Relaxed structures from a DFT study of Zr on Al's site next to interstitial N in AlN (P63mc)

They can include metastable forms, forms that only their symmetry keeps from distorting, and reference structures, such as a clean host or a free molecule. Many lattices were held, and may come from another functional. Learned potentials proposed many of the starting structures, and made any amorphous part.

A supercell with the defect (79 Al, 81 N and 1 Zr atoms, charge +1, net moment 1 μB), relaxed in HSE06:
161
Lattice="-12.4285 0 0 6.2142 -5.3817 9.9579 -1.5536 13.4542 0" pbc="T T T"
Al -6.213 1.792 0.003
Al -3.105 1.797 0.003
Al -9.306 1.872 0.007
Al -7.743 4.505 0.008
Al -4.663 4.475 0.01
Al -1.569 4.508 0
Al -9.298 7.149 0.008
Al -12.429 7.17 0
Al -6.205 7.174 0.011
Al -3.128 7.151 0.007
Al -10.828 9.784 0.004
Al -1.598 9.796 0.008
Al -7.754 9.854 0.005
Al -4.668 9.86 0.007
Al -9.254 12.551 0.004
Al -6.212 12.562 0.006
Al -3.167 12.553 0
N -10.679 -0.26 1.67
N -12.465 11.884 1.788
N -7.779 -0.917 1.903
N -4.657 -0.893 1.902
N -1.531 -0.91 1.901
N -6.213 1.778 1.9
N -3.096 1.783 1.901
N -9.26 1.927 1.907
N -0.023 1.881 1.904
N -10.873 4.501 1.902
N -7.726 4.519 1.911
N -4.661 4.468 1.913
N -1.574 4.504 1.897
N -9.292 7.138 1.913
N -3.135 7.135 1.91
N -6.199 7.182 1.919
N -0.002 7.155 1.898
N -10.822 9.747 1.897
N -1.608 9.741 1.9
N -7.756 9.86 1.913
N -4.664 9.867 1.914
Al -7.78 0.906 2.491
Al -4.655 0.898 2.492
Al -1.533 0.904 2.495
Al -6.209 3.571 2.49
Al -3.103 3.58 2.489
Al -9.282 3.682 2.5
Al -0.025 3.66 2.498
Al -10.872 6.285 2.49
Al -7.734 6.287 2.516
Al -4.673 6.254 2.512
Al -1.564 6.281 2.49
Al -9.277 8.912 2.498
Al -3.15 8.906 2.498
Al -0.001 8.932 2.492
Al -6.207 8.966 2.51
Al -10.753 11.486 2.538
Al -7.751 11.66 2.492
Al -4.67 11.664 2.492
Al -10.847 1.257 2.603
Al -1.692 11.473 2.554
N -9.32 -1.801 4.391
N -6.215 -1.783 4.384
N -3.102 -1.783 4.384
N -0.009 -1.805 4.404
N -7.775 0.9 4.39
N -4.657 0.898 4.39
N -1.541 0.9 4.391
N 1.554 0.936 4.429
N -9.322 3.606 4.396
N -6.214 3.575 4.386
N -3.096 3.581 4.387
N 0.001 3.603 4.397
N -7.753 6.286 4.434
N -4.667 6.273 4.432
N -1.55 6.279 4.387
N 1.553 6.284 4.388
N -9.32 8.969 4.39
N -6.211 8.966 4.428
N -3.108 8.965 4.391
N 0 8.969 4.392
Al -7.766 -0.888 4.985
Al -4.658 -0.892 4.98
Al -1.556 -0.886 4.992
Al 1.552 -0.889 4.972
Al -9.302 1.815 5.01
Al -6.212 1.785 4.98
Al -3.102 1.789 4.977
Al -0.015 1.817 5.011
Al -7.758 4.472 4.976
Al -4.656 4.456 4.966
Al -1.556 4.49 4.986
Al 1.554 4.496 4.99
Al -9.332 7.181 4.973
Al -6.208 7.178 5.028
Al -3.093 7.176 4.972
Al 0 7.173 4.98
Al -1.552 9.848 5.002
Al -7.779 9.88 4.967
Al -4.644 9.881 4.969
Al 1.551 9.852 4.997
N -6.241 -3.559 6.851
N -3.077 -3.559 6.853
N 0.004 -3.59 6.893
N 3.105 -3.586 6.889
N -7.778 -0.888 6.877
N -4.658 -0.896 6.877
N -1.541 -0.889 6.881
N 1.553 -0.897 6.868
N -6.213 1.785 6.881
N -3.098 1.781 6.875
N 0.001 1.802 6.895
N 3.106 1.791 6.892
N -4.65 4.444 6.858
N -7.771 4.451 6.864
N -1.551 4.485 6.885
N 1.554 4.489 6.887
N -9.348 7.189 6.862
N -3.077 7.186 6.862
N 0.002 7.18 6.878
N -6.209 7.175 7.021
Al -7.848 6.231 7.4
Al -4.574 6.223 7.391
Al -6.213 9.077 7.397
Al -6.222 -1.769 7.465
Al -3.095 -1.77 7.47
Al 0.004 -1.792 7.472
Al 3.104 -1.789 7.471
Al -7.77 0.901 7.476
Al -4.655 0.898 7.469
Al -1.545 0.899 7.479
Al 1.551 0.893 7.473
Al -6.212 3.575 7.464
Al -3.089 3.564 7.469
Al 0.003 3.591 7.482
Al 3.095 3.575 7.478
Al -1.536 6.277 7.472
Al 1.54 6.28 7.472
Al -3.106 8.974 7.47
Al 0.002 8.969 7.477
Al 3.107 8.978 7.468
N -4.662 -4.252 9.258
N -4.466 6.159 9.283
N 4.474 6.17 9.287
N -1.57 -4.489 9.379
N 1.557 -4.484 9.374
N 4.678 -4.484 9.378
N 0.004 -1.801 9.373
N 3.106 -1.793 9.371
N -6.231 -1.736 9.361
N -3.084 -1.736 9.365
N -4.655 0.913 9.369
N -1.532 0.899 9.372
N 1.545 0.877 9.372
N 4.652 0.912 9.372
N -3.069 3.544 9.366
N 3.073 3.548 9.371
N -6.214 3.596 9.37
N 0.006 3.582 9.378
N -1.519 6.27 9.373
N 1.524 6.273 9.373
Zr -6.193 7.148 9.683
Al -6.227 -3.508 9.956
Al -4.658 -0.876 9.954
